First-principles data

- InGaAl2O6 (space group R3, rhombohedral), N_O (site 1 of 2), 16.7% N doping: LDA computed widest gap near the Fermi level 2.148 eV, computed gap between filled and empty levels 0.037 eV
- SrAl4 (space group I4/mmm, tetragonal), V_Al^{0} (5-fold site), 45-atom simulation cell: r2SCAN density of states within about 0.4 eV of the Fermi level 0.288 states/eV per atom
- TaNbCN (space group P3m1, trigonal): PET-OMat-S (machine-learned potential) shear modulus (Hill average) 182.0 GPa, Young's modulus (Hill average) 454.5 GPa, elastic constant C11 536.6 GPa, elastic constant C12 172.0 GPa, elastic constant C13 149.7 GPa, elastic constant C33 716.1 GPa
- Cs2SrPbF6 (space group Fm-3m, cubic): PET-MAD-S 1.6 (machine-learned potential) elastic Debye temperature 229.8 K
- Mg2Zn2S3Se (space group P3m1), (11-20) surface, 9.9 Å film: PBEsol electron affinity 3.43 eV
- CuAuSn (space group I4/mmm), (001) surface, 12.8 Å film: PBE work function 4.44 eV
- wurtzite MgTe (space group P63mc): LDA (remark: doubtful: it includes the strain energy of another functional's geometry) energy of formation -0.82 eV per atom [observed: formation enthalpy = -208 kJ/mol (wurtzite (B4), 298 K)]
- CoNiCuSn (space group P21/m, monoclinic): PBE energy of formation 0.00 eV per atom
- (010) PdNiSi2 surface (space group Pmc21, orthorhombic), thickness t = 5.9 Å: PBE surface energy 1.68 J/m²
- TlYS2 (space group R-3m): r2SCAN lattice constant a 4.018 Å, lattice constant c 22.49 Å [observed: a = 4.04, c = 22.47 Å (alpha-NaFeO2 type)]
- GaCo, thin (110)-oriented layer, t ≈ 12 Å, outermost Ga atoms replaced with Ti: LDA density of states within about 0.2 eV of the Fermi level 0.829 states/eV per atom
- (11-20) BeZn2SSe2 surface (space group P3m1, trigonal), thickness t = 9.5 Å: r2SCAN surface energy 0.30 J/m²
- (100) NbNO surface (space group I41md, tetragonal), thickness t = 5.9 Å: SCAN electron affinity 4.90 eV
- Ag3Pd (space group Pm-3m), (111) surface, 11.8 Å film: RPBE work function 4.27 eV
- (11-20) ZrTiN2 surface (space group P-6m2, hexagonal), thickness t = 6.1 Å: PBEsol mean distance to the nearest neighbour 2.035 Å, distance between the film's outermost nuclei 4.691 Å, shortest distance between two atoms 1.962 Å
- (10-11) Mn4Cu surface (space group R-3m, rhombohedral), thickness t = 4.2 Å: PBEsol (remark: doubtful) mean distance to the nearest neighbour 2.112 Å, distance between the film's outermost nuclei 2.846 Å, shortest distance between two atoms 2.013 Å